Calculations on a BaCu$_{6}$As$_{2}$(001) slab [P4/mmm, tetragonal] with GGA-PBEsol yield a γ$_{surf}$ of 0.63 J/m².